| compound | symmetry | case | theory | remark | defect formation enthalpy ΔHf [eV] |
|---|---|---|---|---|---|
| trigonal K3ScTa2O9 | P-3m1 | neutral missing O atom (next to 1 Sc and 1 Ta), supercell size: 30 atoms, reference: pure elements | HSE06 hybrid DFT | doubtful: it includes the strain energy of another functional's geometry | -2.04 |
| La5Ga4Al | P4/mmm | neutral Ga vacancy (site 1 of 2), 40-atom cell, from the pure elements | HSE06 hybrid DFT | doubtful: it includes the strain energy of another functional's geometry | 1.42 |
| Zr10Ga3Bi3 | P-62m | neutral Bi-on-Zr antisite (next to 3 Bi, 2 Ga and 10 Zr), 32-atom cell, from the pure elements | DFT-LDA | doubtful: it includes the strain energy of another functional's geometry | 1.63 |
| trigonal Hf3VC2As2 | P3m1 | neutral missing As atom (next to 6 Hf), supercell size: 32 atoms, reference: pure elements | DFT (PBEsol) | - | 2.51 |
| hexagonal MgAuIn | P-62m | neutral missing Au atom (next to 3 In and 6 Mg), supercell size: 27 atoms, reference: pure elements | r2SCAN meta-GGA | - | 1.55 |
| NiCuAl4 | P-3m1 | neutral Al vacancy (12-fold site), 24-atom cell, from the pure elements | r2SCAN meta-GGA | - | 1.29 |
| tetragonal VCrPd14 | P4/mmm | neutral missing Pd atom (site 5 of 5), supercell size: 32 atoms, reference: pure elements | r2SCAN meta-GGA | - | 1.43 |
| trigonal Au3Ag5In4 | P3m1 | neutral antisite Ag on the In sublattice (site 2 of 4), supercell size: 48 atoms, reference: pure elements | r2SCAN meta-GGA | - | -0.01 |
| MgCd4Zn3S8 | Cm | neutral S vacancy (site 8 of 8), 32-atom cell, from the pure elements | DFT (PBEsol) | - | 2.91 |
| Si11C | P-4m2 | neutral Si vacancy (site 4 of 6), 48-atom cell, Si-rich | BEEF-vdW | doubtful: it includes the strain energy of another functional's geometry | 3.03 |
| CaBi2O6 | P-31m | neutral Bi vacancy, 27-atom cell, from the pure elements | r2SCAN meta-GGA | - | 7.72 |
| rhombohedral MgSc2GeO6 | R3 | neutral antisite Mg on the Sc sublattice (site 1 of 2), supercell size: 40 atoms, reference: pure elements | MACE-MPA-0 (machine-learned potential) | - | 3.40 |